According to r²SCAN+rVV10, the reaction GeH4(g) → GeH3* + H* (dissociative adsorption; GeH3 goes to the Ge atom and H to the Si atom) at the two atoms of one dimer (bare Si and bare Ge) on otherwise H-terminated Si(001)-(2×1) (lateral cell area of 2.36 nm²) (remark: this method missed its lab check on barriers) has an activation energy with respect to the adsorbed reactant of 0.37 eV, a transition state energy with respect to the isolated reactants of -0.02 eV and an energy barrier of the reverse step of 2.24 eV.